Simulation summary

We ran PBEsol+DMFT on In5CuCo4 (P4/mmm) and found that its largest screened d-shell local moment in the paramagnetic phase is 0.377 Bohr magnetons, its largest instantaneous d-shell magnetic moment is 1.400 Bohr magnetons and its quasiparticle mass renormalization is 1.749.

We ran PBEsol+DMFT on RuW2Ta (Fm-3m) (fixed TaW2Ag cell) and found that its largest screened d-shell local moment in the paramagnetic phase is 0.163 Bohr magnetons, its largest instantaneous d-shell magnetic moment is 1.587 Bohr magnetons and its quasiparticle mass renormalization is 1.072.

We ran PBEsol+DMFT on Rh2CrCa (P4/mmm) (at p = 12 GPa) and found that its largest screened d-shell local moment in the paramagnetic phase is 2.004 Bohr magnetons and its largest instantaneous d-shell magnetic moment is 2.724 Bohr magnetons.

We ran PBEsol+DMFT on In2AuTi3 (P4/mmm) and found that its largest screened d-shell local moment in the paramagnetic phase is 0.443 Bohr magnetons, its largest instantaneous d-shell magnetic moment is 1.718 Bohr magnetons and its quasiparticle mass renormalization is 1.462.

When Ni4In (Immm) is calculated with PBEsol+DMFT, the largest screened d-shell local moment in the paramagnetic phase is 0.381 Bohr magnetons, the largest instantaneous d-shell magnetic moment is 1.041 Bohr magnetons and the quasiparticle mass renormalization is 2.254.

We ran PBEsol+DMFT on SnTi4C2Se (P-6m2) (at p = 5 GPa) and found that its largest screened d-shell local moment in the paramagnetic phase is 0.061 Bohr magnetons, its largest instantaneous d-shell magnetic moment is 1.575 Bohr magnetons and its quasiparticle mass renormalization is 1.113.

When CrMg3O6 (R3) is calculated with PBEsol+DMFT, the largest screened d-shell local moment in the paramagnetic phase is 0.018 Bohr magnetons and the largest instantaneous d-shell magnetic moment is 1.710 Bohr magnetons.

We ran PBEsol+DMFT on Ru4W (I4/m) and found that its largest screened d-shell local moment in the paramagnetic phase is 0.113 Bohr magnetons, its largest instantaneous d-shell magnetic moment is 1.567 Bohr magnetons and its quasiparticle mass renormalization is 1.172.

We ran PBEsol+DMFT on Al3Co4 (I4/mmm) and found that its largest screened d-shell local moment in the paramagnetic phase is 0.666 Bohr magnetons, its largest instantaneous d-shell magnetic moment is 1.497 Bohr magnetons and its quasiparticle mass renormalization is 2.351.

We ran PBEsol+DMFT on AgPt2Fe (P4/mmm) and found that its largest screened d-shell local moment in the paramagnetic phase is 2.669 Bohr magnetons and its largest instantaneous d-shell magnetic moment is 2.877 Bohr magnetons.

We ran PBEsol+DMFT on fct PtCo ((001) plane strained biaxially by -0.75%) and found that its largest screened d-shell local moment in the paramagnetic phase is 1.200 Bohr magnetons, its largest instantaneous d-shell magnetic moment is 1.772 Bohr magnetons and its quasiparticle mass renormalization is 2.682.

We ran PBEsol+DMFT on Cu4AgCo3 (Cm) (applied [100]–[010] shear of +3.38%) and found that its largest screened d-shell local moment in the paramagnetic phase is 1.187 Bohr magnetons, its largest instantaneous d-shell magnetic moment is 1.699 Bohr magnetons and its quasiparticle mass renormalization is 2.975.